Simulation summary

[optB88-vdW] PbMgSSe [R3m, No. 160], (112̄0) facet, 4.0 Å thick film: ionization potential = 5.51 eV
[DFT (PBEsol)] tiemannite (mercury(II) selenide), (110) facet, 13.0 Å thick film: ionization potential = 5.24 eV [experiment: HgSe (F-43m): ionisation energy 5.8 eV (photoelectric threshold)]
[HSE06@PBE] wurtzite InP [P63mc], (10-10) surface, 10.9 Å film: ionization potential = 5.55 eV [experiment: InP (phase not stated): ionisation energy 5.69 eV (photothreshold)]
[DFT (r2SCAN)] ordered In₀.₆Ga₀.₄As [Imm2, No. 44], (100) facet, 6.3 Å thick film: ionization potential = 5.21 eV